Simulation summary

Q: What does LDA on r²SCAN+rVV10 geometries give for a substrate-free ZrO2 film 6 cation layers thick, cut parallel to the (100) plane of the antipolar Pbca crystal (indices referred to a 10.1 × 5.3 × 5.1 Å cell, in-plane lattice parameters optimized, as-cut areas used, clean surfaces) (remark: not checked against measurements)?
A: The γ_surf (mean of both faces) is 1.95 J m⁻², the excess energy over the monoclinic bulk crystal (space group P21/c) is 569.5 meV per cation, the ΔE_bulk of the parent phase relative to the m-phase (P21/c) is 26.4 meV per cation and the absolute vacuum-level difference between the two surfaces is 0.00 eV.

Q: What does one-shot HSE06 on r²SCAN+rVV10 orbitals and geometries give for a slab model of the orthorhombic Pca21 Hf0.5Zr0.5O2 (111) surface (free-standing, 5 cation layers) (polarization along c, alternating Hf and Zr planes, 1×2 supercell, 1 O²⁻ moved from the negative to the positive surface per 91 Å² cell) (remark: not checked against measurements)?
A: The γ_surf (mean of both faces) is 1.24 J m⁻², the excess energy over the monoclinic bulk crystal (space group P21/c) is 417.5 meV per cation, the ΔE_bulk of the parent phase relative to the m-phase (P21/c) is 66.1 meV per cation, the formation energy per surface charge pair, referenced to the bare film (negative values are favorable) is -0.624 eV and the ionisation energy change ΔIE from the bare film (bulk band-edge reference, two-face average) is -0.11 eV.

Task: estimate the LDA on r²SCAN+rVV10 geometries result for a free-standing (101) film of 5 cation layers cut from tetragonal (P42/nmc) HfO2 (indexed on a 3.6 × 3.6 × 5.2 Å cell, with 1 NH3 taken up on each face per 45 Å² cell) (remark: not checked against measurements; it may have no barrier to the lower form; only metastable).
Answer: γ_surf (mean of both faces, relative to the crystal and free NH3 at 0 K) 0.87 J m⁻², formation energy relative to monoclinic P21/c bulk and gas-phase NH3 at 0 K 358.3 meV per cation and adsorption energy per NH3 relative to the bare film (negative if favorable) -1.685 eV